Simulation summary

| compound | functional | areal energy density of the interface [J/m²] |
|---|---|---|
| ZnO (000-1) with a Ni2P overlayer | r2SCAN | 1.21 |
| InGaAs2 (110) with a LaSn3 overlayer | r2SCAN | 0.09 |
| LaOs2 on AlN(0001) | r2SCAN | 1.26 |
| Ir2P on β-Ga2O3(100) | r2SCAN | 1.56 |
| NbSn2 on O-terminated diamond(001) | r2SCAN | -1.95 |
| SiGe (110) with a Hf2Si overlayer | r2SCAN | 1.09 |
| 4H-SiC (0001) with a Sc overlayer | r2SCAN | -0.70 |
| InAlAs2 (110) with a Hf2Si overlayer | r2SCAN | 0.80 |
| AlGaSb2 (001) with a BeAu overlayer | r2SCAN | 0.70 |
| GaN (10-10) with a Mo3Os overlayer | r2SCAN | 2.10 |
| Si (100) with a SrSi overlayer, with interfacial Ca | r2SCAN | 0.25 |
| Si (100) with a Ca5Si3 overlayer, with interfacial Al | r2SCAN | 0.40 |
| Si (100) with an YAg overlayer | r2SCAN | -0.34 |
| AlN (10-10) with a NbAl3 overlayer | r2SCAN | 2.22 |
| SiGe (110) with a Mg overlayer | r2SCAN | 0.50 |
| diamond (110) with a V3Si overlayer | r2SCAN | 3.13 |